DFT results

Calculations on tetragonal Ti2Ga [I4/mmm, no. 139] with LDA yield a density of states within about 0.4 eV of the Fermi level of 0.877 states/eV per atom.
With PBEsol, we obtain for tetragonal Ti4TaRu3Al2 [P4mm, no. 99] a volume of 15.1 Å³ per atom.
Calculations on a neutral titanium-site vacancy (V_Ti) (next to 3 C) in trigonal Ti3CAsN [P-3m1, no. 164] (48-atom cell, from the pure elements) with MACE-MPA-0 (machine-learned potential) yield a defect formation energy of 4.66 eV.
With r2SCAN, we obtain for SrTl2P2 [C2/m] a volume of 27.9 Å³ per atom.
Calculations on Mg4HgPbSe4Te2 [Cm] with HSE06 (remark: doubtful) yield a mean electron mass of 0.24 electron masses.
Calculations on monoclinic Ti3RhCo4Ir4 [P2/m, no. 10] with HSE12s (remark: doubtful: the cell isn't fully relaxed) yield a density of states within about 0.4 eV of the Fermi level of 0.294 states/eV per atom, a spin polarisation near the Fermi level of -44.52 % and a largest spin moment on one atom of 2.401 μB.
With r²SCAN+SOC, we obtain for monoclinic Na2Tl3Br5 [C2/m, no. 12] (remark: doubtful: it includes the strain energy of another functional's geometry) an energy of formation of -1.33 eV per atom.
Calculations on neutral scandium on the zirconium site (Sc_Zr) in cubic Sc3ZrO [Pm-3m, no. 221] (35-atom cell) with PBEsol yield a density of states within about 0.4 eV of the Fermi level of 1.220 states/eV per atom.